First-principles data

## SiC (110) (F-43m) deposited on cubic ZnRh2O4 (110)
r²SCAN+rVV10 results
interfacial work of separation: 3.37 J m-2
minimum distance across the interface d_min: 1.66 Å
interface dipole Δ: 0.94 eV

## crystalline Mo3ScN4 on top of HfO2, interfacial oxygen 2 nm⁻²
r2SCAN meta-GGA results
remark: a learned potential made the glass; this method failed its lab check
gate electrode EWF: 4.432 eV

## interface between Ga (010) and rutile-type MgF2 (100)
r²SCAN+rVV10 with HSE06 band edges results
n-type SBH: 3.03 eV

## P-421m BaTe3(100) on I41/amd NbBO4(110)
r²SCAN+rVV10 with HSE06 band edges results
valence band lineup (BaTe3 measured from NbBO4): 3.12 eV
conduction band lineup (BaTe3 measured from NbBO4): 0.20 eV